- MgGaAsO (Pca21): DFT-r2SCAN volume 16.8 Å³/atom
- Ti2ZnSb3 (P-4m2): OFR2 volume 19.8 Å³/atom